First-principles data

Task: estimate the DFT (r2SCAN) result for Hf on In's site next to interstitial F in InGaZnO4 [P2/m] (Ga and Zn ordered in rows, charge 0, on the In site with 6 O at 2.17 to 2.23 Å).
Answer: 2-atom average of the O net atomic charge (Bader) at 1.9 Å from the defect center -1.27 e, Bader atomic charge at a single O site (distance to defect centre: 2.1 Å) -1.31 e, Bader atomic charge at a single O site (distance to defect centre: 2.2 Å) -1.32 e, 2-atom average of the Zn net atomic charge (Bader) at 2.5 Å from the defect center 1.37 e, Bader atomic charge at a single In site (distance to defect centre: 2.7 Å) 1.96 e and Bader atomic charge at a single O site (distance to defect centre: 3.0 Å) -1.32 e

Q: What does DFT (r2SCAN) give for an extra N atom in amorphous WN (in one cell, at the most stable site, with nearby atoms W 2.00, W 2.05, W 2.06, W 2.15 Å away) (remark: a learned potential made the glass)?
A: The QTAIM charge on N is -1.36 e, the estimated partial volume per N atom is 4.6 Å3 and the maximum atomic displacement in the host (occurring for W) is 0.16 angstrom.

Q: What does DFT (r2SCAN) give for an unsupported (110) film with a thickness of 2.24 nm, made of cubic W [Im-3m, No. 229] (at 300 K, for charge transport in the [1-1-1] direction in a slab of 10 atomic planes) (remark: not checked against measurements)?
A: The G_ball/W (ΔEF = -0.2 eV) is 26.1 G₀/nm, the G_ball/W (ΔEF = -0.1 eV) is 26.5 G₀/nm, the G_ball/W (ΔEF = +0.1 eV) is 29.1 G₀/nm and the G_ball/W (ΔEF = +0.2 eV) is 31.6 G₀/nm.

Task: estimate the r2SCAN+rVV10//rev-vdW-DF2 result for SiH(CH3)3(ads) → SiH(CH3)2(ads) + CH3(ads) on Ru(0001) (remark: not checked against measurements).
Answer: ΔEr (each adsorbed species calculated separately) -2.16 eV